amorphous InGaZnO4 (cooled at 3 K/ps), O atom (bonded to 1 In and 2 Ga; 3.20 Å from the defect) at an O vacancy (charge +2; the missing O was bonded to 3 In; nearest metals In at 1.9 Å, In at 2.3 Å, In at 2.3 Å, Ga at 3.0 Å and Ga at 3.5 Å) by r2SCAN (remark: such values missed their lab check; a learned potential made the glass) → ¹⁷O quadrupole coupling constant (C_Q) 5.12 MHz, electric-field-gradient (EFG) asymmetry η 0.41